{"compound": "bulk hexagonal (P-3m1) La2O3", "method": "r2SCAN+rVV10", "remark": "not checked against measurements", "volume per cation [Å³]": 40.60}